HfGaB4 (Immm) by AM05 -> volume 10 Å3/atom
caesium auride (Pm-3m), 2 GPa by WC -> me* 0.18 m₀
Nb3ZrSe8 (R-3m), +2.4% (0001) biaxial strain by r2SCAN+rVV10 -> lattice parameter along the a axis 7.290 Å, cell length c 19.05 Å, ρ_calc 5.692 g/cm3, average nearest-neighbor distance ⟨dNN⟩ 2.632 Å, shortest bond length from Se to its first coordination sphere 2.626 Å, longest Se–neighbour distance in the first coordination sphere 2.683 Å
CaSrNaKI6 (R3), +2% [11-20] uniaxial strain by SevenNet-l3i5 (machine-learned potential) -> volume 45 Å3/atom
BiMoF6 (R-3) by r2SCAN50 -> maximum atom-resolved spin moment 2.663 Bohr magnetons, median photon energy hν for optical transitions 14.80 eV
KLuO2 (P63/mmc), at 5 GPa by DFT-HSE06 -> calculated E_gap 5.7 eV
In4Rb4As3P (P1) by MACE-MPA-0 (machine-learned potential) -> formation energy per atom -0.4 eV/atom
In3ScN4 (Pm-3m) by DFT (LDA) -> calculated E_gap 0.4 eV
CdGeGa2O5 (P3m1) by r2SCAN+rVV10 (remark: doubtful) -> hole effective mass mh* harmonically averaged over directions 1.481 m₀
AuFe (R-3m) by EAM (force field) -> energy relative to the P4/mmm phase 37.35 meV/atom
Al3Sc9SO2 (P-3m1) by DFT (LDA) (remark: doubtful: it includes the strain energy of another functional's geometry) -> formation energy per atom -1.4 eV/atom
ZnCu2Ni2 (R-3m) by DFT-PBEsol (remark: without LO-TO splitting) -> highest optical phonon frequency at Γ 286 cm^-1
SnGa2ZnN4 (Pm) by DFT-PBEsol -> calculated E_gap 0.2 eV
Ba2Ir2Al7Ga (P2/m) by DFT-HSE06 -> calculated E_gap 0.0 eV
La2VNiO6 (R-3), +0.5% biaxial strain in the (0001) plane by DFT-r2SCAN (remark: not the ground state) -> lattice parameter along the a axis 5.598 Å, cell length c 13.11 Å, ρ_calc 6.770 g/cm3, average nearest-neighbor distance ⟨dNN⟩ 2.041 Å, shortest bond length from La to its first coordination sphere 2.417 Å, longest La–neighbour distance in the first coordination sphere 2.417 Å
Ta2PdO6 (P-42_1m) by DFT (LDA) -> calculated E_gap 0.0 eV